Computed values

formula & space group & case & functional & remark & result & measured \\
\hline
MoPt2Se4STe & Cm & - & DFT (r2SCAN) & - & density 8.053 g/cm³; mean distance to the nearest neighbour 2.486 Å; lattice constant a 13.30 Å; lattice constant b 3.587 Å; lattice constant c 8.597 Å; β of the conventional cell 104.8 ° & - \\
V4Si2CN & P-3m1, No. 164 & - & DFT (r2SCAN) & - & density 5.344 g/cm³; mean distance to the nearest neighbour 2.146 Å; lattice constant a 2.933 Å; lattice constant c 11.93 Å; mean distance from the V site to its 3 nearest neighbours 2.017 Å & - \\
Ag10Au2In3Sn & Pmmm, No. 47 & - & DFT (r2SCAN) & - & density 10.83 g/cm³; mean distance to the nearest neighbour 2.917 Å; lattice constant a 5.846 Å; lattice constant b 5.865 Å; lattice constant c 8.654 Å; mean distance from the Sn site to its 12 nearest neighbours 2.981 Å & - \\
TaNi6Cd & P4/mmm, No. 123 & - & DFT (r2SCAN) & - & density 10.91 g/cm³; mean distance to the nearest neighbour 2.552 Å; lattice constant a 3.668 Å; lattice constant c 7.299 Å; mean distance from the Cd site to its 12 nearest neighbours 2.622 Å & - \\
HfSe2 & Pca21, No. 29 & - & hybrid DFT (HSE06) & - & density 8.248 g/cm³; mean distance to the nearest neighbour 2.633 Å; lattice constant a 6.648 Å; lattice constant b 6.338 Å; lattice constant c 6.430 Å; mean distance from the Se site to its first shell of neighbours 2.731 Å & HfSe2 (P-3m1): density 7.46 g/cm³ \\
ReMo2PtSe8 & P2/m, No. 10 & - & r2SCAN+rVV10 & - & density 7.926 g/cm³; mean distance to the nearest neighbour 2.529 Å; lattice constant a 6.208 Å; lattice constant b 3.435 Å; lattice constant c 11.84 Å; β of the conventional cell 91.13 ° & - \\
Ca4Sn3O10 & I4/mmm, No. 139 & - & hybrid DFT (HSE06) & - & density 4.985 g/cm³; mean distance to the nearest neighbour 2.125 Å; lattice constant a 4.019 Å; lattice constant c 27.91 Å; mean distance from the Sn site to its 6 nearest neighbours 2.012 Å & - \\
CmPd3 & Pm-3m, No. 221 & uniaxial [110] strain of +3% & DFT (PBEsol) & - & density 13.61 g/cm³; mean distance to the nearest neighbour 2.883 Å; shortest distance from Pd to its first shell of neighbours 2.883 Å; longest distance from Pd to its first shell of neighbours 2.978 Å; mean transverse strain -0.956 % & - \\
Ir2Rh4Al3Sn3 & Pmmm, No. 47 & - & DFT (r2SCAN) & - & density 11.25 g/cm³; mean distance to the nearest neighbour 2.658 Å; lattice constant a 2.986 Å; lattice constant b 6.802 Å; lattice constant c 8.957 Å; mean distance from the Sn site to its 8 nearest neighbours 2.825 Å & - \\
YbAu3B2 & P6/mmm & - & DFT (r2SCAN) & - & density 14.18 g/cm³; mean distance to the nearest neighbour 2.466 Å; lattice constant a 5.733 Å; lattice constant c 3.231 Å; mean distance from the Au site to its 4 nearest neighbours 2.313 Å & - \\
MgMnRh2 & Fm-3m & - & DFT (r2SCAN) & not the ground state & density 8.282 g/cm³; mean distance to the nearest neighbour 2.648 Å; lattice constant a 6.114 Å; mean distance from the Mn site to its 8 nearest neighbours 2.648 Å & - \\
Sc3TiN4 & P2/c & - & DFT (r2SCAN) & - & density 4.559 g/cm³; mean distance to the nearest neighbour 2.179 Å; lattice constant a 5.432 Å; lattice constant b 6.266 Å; lattice constant c 5.421 Å; β of the conventional cell 109.5 ° & - \\